DFT results

formula & case & theory & remark & energy of the transition state less that on the clean surface, both relative to the gas [eV] \\
\hline
reaction Rh(EtCp)(CO)2* + O* → Rh(EtCp)(CO)* + CO2* on Rh(111) precovered with 7.6 O per nm² & surface cell area 1.57 nm² & RPBE//rev-vdW-DF2 & the layer has a lower arrangement that the search missed; the layer rearranges into a higher form than its reference, and a lower one may exist; the search may have missed a lower arrangement of the layer; the clean surface's cell may differ in width & 1.86 \\